Computed values

According to DFT (r2SCAN), monoclinic Na2Cd(SeO4)2·2H2O (P21/c) has an energy above hull of 0.0 meV/atom, a cohesive energy of 3.63 eV/atom and a density of 3.62 g/cm³.